Calculated properties

We ran r²SCAN on the Ti_Mo–O_S center in molybdenite (molybdenum disulfide) (P63/mmc) (2H polytype, at the measured lattice, charge 0, Cs symmetry, local vibrational mode: the 2nd highest of 4) (remark: may lie within the host's longitudinal optical band) and found that its share of the mode's kinetic energy (on the defect's O) is 0.84, its share of the mode's kinetic energy (on a Ti 1.99 Å from the defect's O) is 0.06, its share of the mode's kinetic energy (on a Mo 2.04 Å from the defect's O, the higher in share of 2 such) is 0.04, its share of the mode's kinetic energy (on a Mo 2.04 Å from the defect's O, the lower in share of 2 such) is 0.03 and its angle of the motion from the c axis (for the defect's O) is 82 degrees.
When a Mo atom (bonded to 1 F at 2.14 Å, 1 O at 2.22 Å and 8 Mo at 2.65 to 3.17 Å; bonded to the added F; in the electrode's outer plane) at interstitial F (1.7 Å into the amorphous SiO2 from the electrode's outer plane) in a stack of sandwich of non-crystalline SiO2 between molybdenum (110) slabs enriched in oxygen by 1.8 atoms per nm² is calculated with LAK ΔSCF on r2SCAN geometries (remark: atoms' shifts narrowly missed their lab check; one small model of the interface; the stack has a lower, rebuilt form), the core-level Mo 3d binding-energy shift (relative to the same atom without the defect) is 0.25 eV.